DFT results

[r2SCAN meta-GGA] cubic Si (elemental silicon) (Fd-3m, no. 227), iron interstitial at the Lomer edge dislocation, Burgers vector 1/2⟨110⟩, line along ⟨110⟩, glide plane (001), core structure: 5/7 ring, one defect per 15.4 Å of line (remark: the crystal between the cell's cores is strongly sheared): shortest interatomic distance to Fe at the core in charge state +1 = 2.34 Å, Löwdin charge on Fe at the dislocation core in charge state +1 = 0.72 e, m_Hirshfeld(Fe) at the dislocation core, q = +1 = 2.30 μB, separation between the most favourable binding site and the centre of the dislocation core in charge state +1 = 4.2 Å, excess Voronoi volume, in the undecorated dislocation core, of the lowest-energy site for defect charge +1 = -8.2 %